r2SCAN+rVV10 predicts that wurtzite-structure ZnO with 16.7% of its cation sites occupied by Mg ((0001) film, -3% biaxial strain, one Zn40Mg8O48 SQS) has a mean qB(Zn) of 1.28 e, a mean qB(Mg) of 1.73 e and a mean qB(O) of -1.36 e.

r2SCAN+rVV10 gives wurtzite ZnO with Be on 4.17% of the cation sites (stress-free, one quasi-random Zn46Be2O48 cell) a mean qB(Zn) of 1.29 e, a mean qB(Be) of 1.77 e and a mean qB(O) of -1.31 e.

r2SCAN+rVV10 predicts that ZnO, layered hexagonal, buckling suppressed by constraint, In dopant on 4.17% and compensating V_cation on 2.08% of cation sites (zero stress, one Zn45In2O48 special quasirandom structure (SQS)) has a mean qB(Zn) of 1.31 e, a mean qB(In) of 1.89 e and a mean qB(O) of -1.31 e.

r2SCAN+rVV10 predicts that antipolar orthorhombic (Pbca) HfO2 with Zn on 9.38% of the cation sites and compensating vacancies on 4.69% of the O sites (stress-free, one quasi-random Hf29Zn3O61 cell) has a mean qB(Zn) of 1.37 e, a mean qB(Hf) of 2.72 e and a mean qB(O) of -1.36 e.

r2SCAN+rVV10 predicts that zinc blende ZnO with Cd on 4.17% of the cation sites (stress-free, one quasi-random Zn46Cd2O48 cell) has a mean qB(Zn) of 1.28 e, a mean qB(Cd) of 1.20 e and a mean qB(O) of -1.28 e.

r2SCAN+rVV10 gives layered hexagonal ZnO, held flat (epitaxially strained to the (0001) plane of the wurtzite phase at +3% biaxial strain) a mean qB(Zn) of 1.31 e and a mean qB(O) of -1.31 e.

r2SCAN+rVV10 gives wurtzite-structure ZnO with 8.33% of its cation sites occupied by Sr (zero stress, one Zn44Sr4O48 special quasirandom structure (SQS)) a mean qB(Zn) of 1.28 e, a mean qB(Sr) of 1.55 e and a mean qB(O) of -1.30 e.

r2SCAN+rVV10 predicts that wurtzite Zn0.67Mg0.33O with uncompensated vacancies on 2.08% of the O sites (stress-free, one quasi-random Zn32Mg16O47 cell) has a mean qB(Zn) of 1.24 e, a mean qB(Mg) of 1.73 e and a mean qB(O) of -1.43 e.